First-principles data

When BaLaBS4 (#12) is calculated with WC, the mean electron effective mass is 0.80 electron masses.
When ordered Ga0.4Sc0.6N (#160) is calculated with LDA, the mean electron effective mass is 0.25 electron masses.
When CaY2TiO6 (#146) is calculated with r2SCAN (remark: doubtful), the mean electron effective mass is 4.41 electron masses.
When In2SeBrCl3 (Fmm2) is calculated with PBEsol, the mean electron effective mass is 0.75 electron masses.
We ran r2SCAN on Zn2ZrO4 (#55) and found that its mean electron effective mass is 0.37 electron masses.
When La2LuAlO6 (#14) is calculated with r2SCAN (remark: doubtful: two programs disagree under PBEsol), the mean electron effective mass is 3.11 electron masses.
When Ca4AsPO (#107) is calculated with HSE06, the mean electron effective mass is 0.30 electron masses.
When RbK2TeF (#123) is calculated with HLE17, the mean electron effective mass is 0.35 electron masses.
When Sc3In3GaN7 (#160) is calculated with MS-B86bl, the mean electron effective mass is 0.35 electron masses.
We ran r2SCAN on BaMgLa2O5 (#71) and found that its mean electron effective mass is 0.85 electron masses.
When MgAlAsO (#29) is calculated with HSE06, the mean electron effective mass is 0.23 electron masses.
We ran LDA on Mg2AsN3 (#36) and found that its mean electron effective mass is 0.28 electron masses.
When GaAl3BAs5 (R3m) is calculated with AM05 (remark: doubtful: the gap is so narrow that the bands may be inverted), the mean electron effective mass is 0.08 electron masses.
We ran r2SCAN on BeZn2STe2 (P63mc) and found that its mean electron effective mass is 0.20 electron masses.
We ran LDA on CuAl2Se3Cl (#8) and found that its mean electron effective mass is 0.20 electron masses.
We ran r2SCAN on Mg2YBiO6 (#146) and found that its mean electron effective mass is 0.54 electron masses.